PBE0-D3(BJ) run on gas-phase reaction GeCl(NH2)3 → Ge(NH2)3 + Cl finished: reactant Ge-Cl distance to the leaving group = 2.188 Å, summed Wiberg-Mayer bond order to the departing ligand = 0.76, relaxed force constant (1/compliance constant) of the scissile bond = 199 N/m, net charge on the dissociating ligand in the undissociated reactant from Bader analysis = -0.62 e, bond snapping energy (electronic, unrelaxed fragments) = 427 kJ mol⁻¹
PBE0-D3(BJ) run on gas-phase reaction GeCl3Br → GeCl2Br + Cl finished: reactant Ge-Cl distance to the leaving group = 2.117 Å, summed Wiberg-Mayer bond order to the departing ligand = 0.89, relaxed force constant (1/compliance constant) of the scissile bond = 271 N/m, net charge on the dissociating ligand in the undissociated reactant from Bader analysis = -0.50 e, bond snapping energy (electronic, unrelaxed fragments) = 366 kJ mol⁻¹